Relaxed structures from a DFT study of interstitial H at the threading edge (a-type) dislocation in AlN (P63mc)

They can include metastable forms and reference structures, such as a clean host or a free molecule. Learned potentials proposed many of the starting structures, and made any amorphous part.

The defect in the perfect supercell (Al336HN336, charge +1), relaxed in r2SCAN:
673
Lattice="17.088 -18.8346 0 20.1949 18.8346 0 0 0 9.9566" pbc="T T T"
Al 34.177 1.803 0.005
Al 32.483 -0.875 0.066
Al 35.871 -0.875 0.066
N 17.089 -17.043 1.888
N 15.535 -14.353 1.889
N 18.642 -14.351 1.886
N 21.75 -14.349 1.884
N 10.875 -11.661 1.885
N 13.982 -11.662 1.885
N 17.088 -11.661 1.885
N 20.195 -11.66 1.883
N 23.303 -11.658 1.882
N 9.322 -8.969 1.883
N 12.429 -8.97 1.883
N 15.535 -8.97 1.883
N 18.641 -8.969 1.882
N 21.748 -8.968 1.882
N 24.855 -8.967 1.881
N 7.77 -6.278 1.882
N 10.876 -6.278 1.882
N 13.982 -6.278 1.882
N 17.088 -6.278 1.881
N 20.194 -6.277 1.881
N 23.301 -6.277 1.882
N 26.407 -6.277 1.882
N 29.514 -6.275 1.883
N 6.218 -3.586 1.883
N 9.324 -3.586 1.882
N 12.429 -3.586 1.881
N 15.535 -3.586 1.881
N 18.641 -3.586 1.881
N 21.747 -3.586 1.881
N 24.852 -3.586 1.883
N 27.959 -3.586 1.885
N 31.063 -3.584 1.887
N 1.56 -0.896 1.889
N 4.666 -0.895 1.885
N 7.772 -0.895 1.882
N 10.877 -0.895 1.881
N 13.982 -0.894 1.88
N 17.088 -0.894 1.88
N 20.193 -0.894 1.881
N 23.299 -0.894 1.882
N 26.404 -0.895 1.885
N 29.51 -0.896 1.889
N 32.612 -0.899 1.919
N 35.741 -0.899 1.919
N 3.11 1.794 1.886
N 6.217 1.796 1.883
N 9.323 1.796 1.881
N 12.429 1.797 1.88
N 15.535 1.798 1.88
N 18.641 1.798 1.88
N 21.747 1.797 1.881
N 24.853 1.797 1.883
N 27.961 1.795 1.886
N 31.07 1.791 1.888
N 34.177 1.789 1.898
N 7.769 4.486 1.882
N 10.876 4.488 1.881
N 13.982 4.489 1.88
N 17.088 4.49 1.88
N 20.194 4.489 1.881
N 23.301 4.488 1.882
N 26.408 4.486 1.884
N 29.516 4.483 1.886
N 32.624 4.481 1.889
N 9.322 7.177 1.881
N 12.429 7.18 1.881
N 15.536 7.182 1.88
N 18.642 7.182 1.88
N 21.748 7.18 1.881
N 24.856 7.177 1.882
N 27.963 7.175 1.883
N 10.874 9.868 1.881
N 13.983 9.873 1.881
N 17.089 9.875 1.88
N 20.195 9.873 1.881
N 23.303 9.868 1.882
N 26.41 9.866 1.882
N 15.536 12.57 1.879
N 18.641 12.569 1.879
N 21.751 12.559 1.883
N 24.858 12.557 1.883
N 23.306 15.248 1.885
N 17.089 15.277 1.868
N 20.202 15.251 1.887
Al 13.982 -15.239 2.483
Al 17.093 -15.241 2.478
Al 20.2 -15.243 2.475
Al 12.428 -12.553 2.476
Al 15.536 -12.553 2.476
Al 18.644 -12.553 2.474
Al 21.75 -12.554 2.472
Al 10.876 -9.864 2.473
Al 13.982 -9.863 2.473
Al 17.089 -9.864 2.473
Al 20.195 -9.864 2.472
Al 23.301 -9.865 2.471
Al 26.407 -9.865 2.471
Al 9.324 -7.174 2.471
Al 12.43 -7.174 2.471
Al 15.535 -7.173 2.471
Al 18.641 -7.174 2.471
Al 21.746 -7.174 2.471
Al 24.851 -7.175 2.471
Al 27.957 -7.176 2.472
Al 4.67 -4.486 2.473
Al 7.774 -4.484 2.472
Al 10.878 -4.483 2.471
Al 13.983 -4.483 2.47
Al 17.088 -4.483 2.47
Al 20.192 -4.483 2.47
Al 23.297 -4.484 2.471
Al 26.4 -4.485 2.473
Al 29.503 -4.488 2.476
Al 3.122 -1.794 2.478
Al 6.223 -1.793 2.473
Al 9.327 -1.792 2.471
Al 12.431 -1.792 2.47
Al 15.535 -1.792 2.47
Al 18.64 -1.792 2.47
Al 21.744 -1.792 2.471
Al 24.847 -1.793 2.473
Al 27.948 -1.794 2.478
Al 31.042 -1.802 2.499
Al 34.177 -1.784 2.503
Al 1.563 0.901 2.479
Al 4.669 0.899 2.474
Al 7.773 0.899 2.472
Al 10.878 0.899 2.47
Al 13.983 0.899 2.47
Al 17.088 0.899 2.47
Al 20.192 0.899 2.47
Al 23.297 0.899 2.471
Al 26.402 0.9 2.474
Al 29.507 0.901 2.479
Al 32.617 0.914 2.496
Al 35.736 0.914 2.496
Al 6.218 3.59 2.472
Al 9.324 3.59 2.471
Al 12.43 3.59 2.47
Al 15.535 3.59 2.469
Al 18.641 3.59 2.47
Al 21.746 3.591 2.471
Al 24.852 3.591 2.472
Al 27.958 3.591 2.475
Al 31.066 3.594 2.478
Al 7.769 6.28 2.471
Al 10.875 6.28 2.47
Al 13.982 6.281 2.47
Al 17.088 6.281 2.47
Al 20.194 6.281 2.47
Al 23.301 6.281 2.471
Al 26.408 6.28 2.472
Al 29.515 6.281 2.474
Al 12.427 8.971 2.47
Al 15.535 8.972 2.47
Al 18.642 8.972 2.47
Al 21.75 8.971 2.47
Al 24.858 8.97 2.471
Al 27.964 8.97 2.472
Al 13.978 11.661 2.47
Al 17.088 11.663 2.47
Al 20.198 11.662 2.471
Al 23.308 11.658 2.472
Al 26.414 11.659 2.472
Al 21.762 14.346 2.476
Al 15.526 14.354 2.47
Al 18.651 14.354 2.471
Al 20.224 17.033 2.499
N 13.982 -15.25 4.382
N 17.089 -15.248 4.378
N 20.196 -15.247 4.375
N 12.429 -12.558 4.375
N 15.535 -12.558 4.375
N 18.642 -12.557 4.374
N 21.749 -12.556 4.372
N 10.876 -9.867 4.373
N 13.982 -9.867 4.373
N 17.088 -9.867 4.372
N 20.195 -9.866 4.371
N 23.301 -9.865 4.371
N 26.408 -9.864 4.37
N 9.323 -7.175 4.371
N 12.429 -7.176 4.371
N 15.535 -7.175 4.371
N 18.641 -7.175 4.371
N 21.747 -7.175 4.371
N 24.854 -7.174 4.371
N 27.961 -7.173 4.371
N 4.665 -4.484 4.373
N 7.771 -4.484 4.371
N 10.877 -4.484 4.37
N 13.982 -4.484 4.37
N 17.088 -4.484 4.37
N 20.194 -4.484 4.37
N 23.299 -4.483 4.371
N 26.406 -4.483 4.372
N 29.513 -4.483 4.375
N 3.113 -1.793 4.376
N 6.219 -1.793 4.372
N 9.324 -1.793 4.371
N 12.43 -1.792 4.37
N 15.535 -1.792 4.37
N 18.641 -1.792 4.37
N 21.746 -1.792 4.37
N 24.852 -1.792 4.372
N 27.957 -1.793 4.376
N 31.06 -1.794 4.387
N 34.177 -1.793 4.399
N 1.556 0.897 4.379
N 4.663 0.898 4.374
N 7.77 0.898 4.371
N 10.876 0.899 4.37
N 13.982 0.9 4.369
N 17.088 0.9 4.369
N 20.194 0.9 4.37
N 23.3 0.899 4.371
N 26.407 0.899 4.374
N 29.514 0.897 4.378
N 32.621 0.9 4.388
N 35.732 0.9 4.388
N 6.215 3.589 4.372
N 9.322 3.59 4.37
N 12.429 3.591 4.37
N 15.535 3.591 4.369
N 18.641 3.591 4.37
N 21.748 3.591 4.37
N 24.855 3.59 4.372
N 27.962 3.588 4.375
N 31.069 3.587 4.378
N 7.768 6.28 4.371
N 10.875 6.282 4.37
N 13.982 6.283 4.369
N 17.088 6.283 4.369
N 20.195 6.283 4.37
N 23.302 6.281 4.371
N 26.409 6.279 4.372
N 29.517 6.278 4.374
N 12.428 8.973 4.37
N 15.535 8.975 4.37
N 18.642 8.975 4.37
N 21.749 8.973 4.37
N 24.857 8.97 4.371
N 27.964 8.969 4.372
N 13.981 11.665 4.37
N 17.089 11.667 4.37
N 20.196 11.664 4.37
N 23.305 11.661 4.372
N 26.412 11.66 4.371
N 15.533 14.354 4.367
N 18.644 14.354 4.367
N 21.753 14.352 4.375
N 20.205 17.04 4.387
Al 17.089 15.228 4.948
Al 17.099 -17.034 4.97
Al 15.537 -14.346 4.967
Al 18.647 -14.346 4.964
Al 21.753 -14.347 4.962
Al 10.874 -11.657 4.963
Al 13.982 -11.657 4.964
Al 17.09 -11.657 4.963
Al 20.197 -11.657 4.962
Al 23.303 -11.658 4.96
Al 9.323 -8.968 4.961
Al 12.429 -8.967 4.962
Al 15.536 -8.967 4.961
Al 18.642 -8.967 4.961
Al 21.748 -8.967 4.96
Al 24.854 -8.968 4.96
Al 7.772 -6.278 4.961
Al 10.877 -6.277 4.96
Al 13.983 -6.277 4.96
Al 17.088 -6.277 4.96
Al 20.193 -6.277 4.96
Al 23.299 -6.277 4.96
Al 26.404 -6.279 4.961
Al 29.51 -6.281 4.961
Al 6.221 -3.587 4.961
Al 9.326 -3.586 4.96
Al 12.43 -3.586 4.96
Al 15.535 -3.586 4.959
Al 18.64 -3.586 4.959
Al 21.745 -3.586 4.96
Al 24.849 -3.587 4.961
Al 27.953 -3.588 4.963
Al 31.06 -3.592 4.966
Al 1.57 -0.893 4.97
Al 4.672 -0.895 4.963
Al 7.774 -0.895 4.961
Al 10.879 -0.895 4.96
Al 13.983 -0.895 4.959
Al 17.087 -0.895 4.959
Al 20.192 -0.895 4.959
Al 23.296 -0.895 4.961
Al 26.399 -0.894 4.963
Al 29.5 -0.893 4.97
Al 32.605 -0.89 4.959
Al 35.748 -0.89 4.959
Al 3.116 1.798 4.965
Al 6.22 1.797 4.962
Al 9.325 1.796 4.96
Al 12.43 1.796 4.959
Al 15.535 1.796 4.959
Al 18.64 1.797 4.959
Al 21.745 1.797 4.96
Al 24.85 1.797 4.962
Al 27.954 1.798 4.965
Al 31.06 1.801 4.97
Al 34.177 1.8 4.975
Al 7.771 4.487 4.96
Al 10.876 4.487 4.959
Al 13.982 4.487 4.959
Al 17.088 4.487 4.959
Al 20.194 4.487 4.959
Al 23.3 4.487 4.96
Al 26.406 4.487 4.962
Al 29.512 4.489 4.964
Al 32.622 4.489 4.967
Al 9.321 7.176 4.96
Al 12.428 7.176 4.959
Al 15.535 7.177 4.959
Al 18.641 7.177 4.959
Al 21.748 7.177 4.96
Al 24.855 7.177 4.961
Al 27.962 7.177 4.962
Al 10.872 9.865 4.96
Al 13.98 9.865 4.959
Al 17.088 9.866 4.959
Al 20.197 9.866 4.959
Al 23.305 9.865 4.96
Al 26.411 9.866 4.961
Al 15.532 12.552 4.959
Al 18.645 12.552 4.959
Al 21.755 12.554 4.961
Al 24.861 12.556 4.961
Al 20.205 15.242 4.966
Al 23.312 15.246 4.964
N 17.092 -17.043 6.872
N 15.535 -14.354 6.867
N 18.643 -14.351 6.864
N 21.75 -14.349 6.862
N 10.876 -11.661 6.863
N 13.982 -11.662 6.864
N 17.088 -11.661 6.863
N 20.195 -11.66 6.862
N 23.303 -11.658 6.86
N 9.323 -8.969 6.861
N 12.429 -8.97 6.861
N 15.535 -8.97 6.861
N 18.641 -8.969 6.861
N 21.748 -8.968 6.86
N 24.855 -8.968 6.86
N 7.77 -6.278 6.86
N 10.876 -6.278 6.86
N 13.982 -6.278 6.86
N 17.088 -6.278 6.86
N 20.194 -6.277 6.86
N 23.3 -6.277 6.86
N 26.407 -6.277 6.86
N 29.514 -6.277 6.861
N 6.218 -3.586 6.861
N 9.324 -3.586 6.86
N 12.429 -3.586 6.859
N 15.535 -3.586 6.859
N 18.641 -3.586 6.859
N 21.747 -3.586 6.86
N 24.852 -3.586 6.861
N 27.959 -3.586 6.863
N 31.067 -3.587 6.866
N 1.56 -0.896 6.87
N 4.666 -0.895 6.863
N 7.772 -0.895 6.86
N 10.877 -0.895 6.859
N 13.982 -0.894 6.859
N 17.088 -0.894 6.859
N 20.193 -0.894 6.859
N 23.299 -0.894 6.86
N 26.404 -0.895 6.862
N 29.51 -0.896 6.869
N 32.618 -0.902 6.864
N 35.735 -0.902 6.864
N 3.111 1.794 6.865
N 6.217 1.796 6.862
N 9.323 1.796 6.86
N 12.429 1.797 6.859
N 15.535 1.798 6.858
N 18.641 1.798 6.859
N 21.747 1.797 6.86
N 24.853 1.796 6.862
N 27.96 1.795 6.865
N 31.066 1.792 6.872
N 34.177 1.786 6.878
N 7.769 4.486 6.86
N 10.876 4.488 6.859
N 13.982 4.489 6.859
N 17.088 4.489 6.859
N 20.194 4.489 6.859
N 23.301 4.487 6.86
N 26.408 4.486 6.862
N 29.516 4.484 6.864
N 32.624 4.481 6.868
N 9.322 7.177 6.859
N 12.429 7.179 6.859
N 15.535 7.181 6.859
N 18.642 7.18 6.859
N 21.748 7.179 6.86
N 24.856 7.177 6.861
N 27.963 7.175 6.862
N 10.874 9.868 6.86
N 13.981 9.87 6.859
N 17.089 9.872 6.859
N 20.196 9.87 6.86
N 23.303 9.867 6.86
N 26.41 9.866 6.861
N 15.533 12.559 6.861
N 18.644 12.559 6.861
N 21.751 12.558 6.861
N 24.858 12.557 6.861
N 17.089 15.223 6.853
N 20.198 15.247 6.866
N 23.306 15.248 6.863
Al 34.177 -1.827 7.304
Al 20.195 -9.864 7.45
Al 23.301 -9.865 7.449
Al 26.407 -9.865 7.449
Al 9.325 -7.174 7.45
Al 12.43 -7.174 7.45
Al 15.535 -7.173 7.449
Al 18.641 -7.174 7.449
Al 21.746 -7.174 7.449
Al 24.851 -7.175 7.449
Al 27.956 -7.177 7.449
Al 7.774 -4.484 7.45
Al 10.878 -4.483 7.449
Al 13.983 -4.483 7.449
Al 17.088 -4.483 7.449
Al 20.192 -4.483 7.449
Al 23.297 -4.484 7.449
Al 9.327 -1.792 7.449
Al 12.431 -1.792 7.448
Al 15.535 -1.792 7.448
Al 18.64 -1.792 7.448
Al 21.744 -1.792 7.449
Al 31.052 -1.797 7.45
Al 7.773 0.899 7.45
Al 10.878 0.899 7.449
Al 13.983 0.899 7.448
Al 17.088 0.899 7.448
Al 20.192 0.899 7.448
Al 23.297 0.899 7.45
Al 32.612 0.902 7.448
Al 35.741 0.902 7.448
Al 9.324 3.59 7.449
Al 12.429 3.59 7.448
Al 15.535 3.59 7.448
Al 18.641 3.59 7.448
Al 21.746 3.59 7.449
Al 7.769 6.28 7.449
Al 10.875 6.28 7.448
Al 13.982 6.28 7.448
Al 17.088 6.28 7.448
Al 20.195 6.28 7.448
Al 23.301 6.28 7.449
Al 12.426 8.969 7.448
Al 15.534 8.97 7.448
Al 18.642 8.97 7.448
Al 21.751 8.97 7.449
Al 24.858 8.969 7.45
Al 13.976 11.657 7.448
Al 17.088 11.658 7.447
Al 20.201 11.657 7.449
Al 23.308 11.658 7.45
Al 26.414 11.659 7.45
Al 15.522 14.342 7.445
Al 18.655 14.342 7.445
Al 20.213 17.037 7.45
Al 13.982 -15.243 7.458
Al 17.093 -15.241 7.455
Al 20.2 -15.243 7.453
Al 12.428 -12.553 7.453
Al 15.536 -12.553 7.453
Al 18.644 -12.553 7.452
Al 21.75 -12.554 7.45
Al 10.876 -9.864 7.451
Al 13.982 -9.864 7.451
Al 17.089 -9.864 7.451
Al 4.67 -4.486 7.451
Al 26.4 -4.486 7.451
Al 29.504 -4.488 7.451
Al 3.122 -1.795 7.452
Al 6.224 -1.793 7.451
Al 24.847 -1.793 7.45
Al 27.948 -1.795 7.452
Al 1.566 0.9 7.456
Al 4.669 0.899 7.452
Al 26.401 0.899 7.452
Al 29.505 0.9 7.456
Al 6.218 3.59 7.45
Al 24.852 3.59 7.45
Al 27.958 3.591 7.453
Al 31.066 3.594 7.455
Al 26.408 6.28 7.451
Al 29.515 6.281 7.452
Al 27.964 8.97 7.45
Al 21.761 14.346 7.451
H 34.177 -0.696 9.032
N 20.194 -9.866 9.35
N 23.301 -9.865 9.349
N 26.408 -9.864 9.349
N 9.324 -7.176 9.35
N 12.429 -7.176 9.35
N 15.535 -7.176 9.349
N 18.641 -7.175 9.349
N 21.747 -7.175 9.349
N 24.853 -7.175 9.349
N 27.96 -7.173 9.349
N 7.772 -4.485 9.35
N 10.877 -4.484 9.349
N 13.982 -4.484 9.348
N 17.088 -4.484 9.348
N 20.193 -4.484 9.348
N 23.299 -4.484 9.349
N 9.325 -1.793 9.349
N 12.43 -1.792 9.348
N 15.535 -1.792 9.348
N 18.64 -1.792 9.348
N 21.745 -1.792 9.349
N 34.177 -1.69 9.316
N 7.77 0.898 9.35
N 10.877 0.899 9.348
N 13.982 0.9 9.348
N 17.088 0.9 9.348
N 20.194 0.9 9.348
N 23.3 0.899 9.35
N 9.323 3.59 9.349
N 12.429 3.591 9.348
N 15.535 3.592 9.348
N 18.641 3.592 9.348
N 21.748 3.591 9.349
N 7.768 6.28 9.349
N 10.876 6.282 9.348
N 13.983 6.284 9.348
N 17.088 6.284 9.348
N 20.195 6.284 9.348
N 23.302 6.282 9.349
N 12.429 8.975 9.348
N 15.536 8.978 9.348
N 18.641 8.978 9.348
N 21.748 8.975 9.349
N 24.857 8.97 9.35
N 13.983 11.672 9.349
N 17.089 11.675 9.348
N 20.194 11.671 9.35
N 23.305 11.661 9.35
N 26.412 11.659 9.35
N 15.54 14.382 9.35
N 18.637 14.382 9.35
N 13.982 -15.255 9.359
N 17.087 -15.249 9.355
N 20.195 -15.247 9.353
N 12.429 -12.559 9.354
N 15.534 -12.559 9.353
N 18.641 -12.557 9.352
N 21.748 -12.556 9.35
N 10.876 -9.867 9.351
N 13.982 -9.867 9.351
N 17.088 -9.867 9.351
N 4.667 -4.485 9.351
N 26.404 -4.485 9.35
N 29.509 -4.485 9.351
N 3.123 -1.796 9.352
N 6.222 -1.794 9.35
N 24.849 -1.793 9.35
N 27.947 -1.796 9.352
N 31.038 -1.801 9.356
N 1.556 0.895 9.358
N 4.664 0.897 9.352
N 26.406 0.898 9.352
N 29.514 0.896 9.358
N 32.627 0.873 9.363
N 35.726 0.873 9.363
N 6.215 3.589 9.35
N 24.855 3.59 9.35
N 27.963 3.588 9.353
N 31.072 3.586 9.355
N 26.41 6.279 9.35
N 29.517 6.277 9.352
N 27.964 8.969 9.35
N 21.756 14.349 9.351
N 20.227 17.034 9.356
Al 17.101 -17.03 9.946
Al 15.536 -14.345 9.946
Al 18.646 -14.346 9.943
Al 21.753 -14.347 9.94
Al 10.875 -11.657 9.941
Al 13.982 -11.656 9.942
Al 17.089 -11.657 9.941
Al 20.197 -11.657 9.94
Al 23.303 -11.658 9.939
Al 9.323 -8.968 9.939
Al 12.429 -8.967 9.94
Al 15.536 -8.967 9.94
Al 18.642 -8.967 9.939
Al 21.748 -8.968 9.939
Al 24.853 -8.969 9.938
Al 7.772 -6.278 9.939
Al 10.877 -6.277 9.939
Al 13.983 -6.277 9.938
Al 17.088 -6.277 9.938
Al 20.193 -6.277 9.938
Al 23.298 -6.278 9.938
Al 26.403 -6.28 9.939
Al 29.508 -6.282 9.94
Al 6.223 -3.587 9.94
Al 9.326 -3.586 9.938
Al 12.431 -3.586 9.938
Al 15.535 -3.586 9.938
Al 18.64 -3.586 9.938
Al 21.744 -3.586 9.938
Al 24.847 -3.587 9.939
Al 27.949 -3.59 9.942
Al 31.046 -3.595 9.948
Al 1.593 -0.894 9.947
Al 4.677 -0.895 9.942
Al 7.776 -0.895 9.939
Al 10.879 -0.895 9.938
Al 13.983 -0.894 9.937
Al 17.087 -0.894 9.937
Al 20.191 -0.894 9.938
Al 23.294 -0.895 9.939
Al 26.393 -0.895 9.942
Al 29.477 -0.894 9.947
Al 3.117 1.799 9.944
Al 6.221 1.797 9.94
Al 9.325 1.796 9.938
Al 12.43 1.797 9.937
Al 15.535 1.797 9.937
Al 18.64 1.797 9.937
Al 21.745 1.797 9.938
Al 24.849 1.797 9.94
Al 27.953 1.799 9.944
Al 31.057 1.804 9.946
Al 7.77 4.487 9.939
Al 10.876 4.487 9.937
Al 13.982 4.487 9.937
Al 17.088 4.488 9.937
Al 20.193 4.488 9.937
Al 23.299 4.487 9.939
Al 26.406 4.487 9.94
Al 29.512 4.488 9.943
Al 32.622 4.489 9.946
Al 9.321 7.176 9.938
Al 12.428 7.178 9.937
Al 15.535 7.178 9.937
Al 18.641 7.179 9.937
Al 21.748 7.178 9.938
Al 24.855 7.177 9.939
Al 27.962 7.177 9.94
Al 10.872 9.865 9.938
Al 13.981 9.869 9.938
Al 17.088 9.87 9.937
Al 20.196 9.869 9.938
Al 23.305 9.865 9.939
Al 26.412 9.866 9.939
Al 15.533 12.56 9.938
Al 18.643 12.56 9.938
Al 21.757 12.553 9.941
Al 24.862 12.555 9.94
Al 17.089 15.224 9.948
Al 20.219 15.24 9.948
Al 23.316 15.244 9.942
